Ag<sub>4</sub>Pd<sub>7</sub> (space group C2/m) by PBEsol => DOS near E<sub>F</sub> (about ±0.4 eV) 0.944 states/eV per atom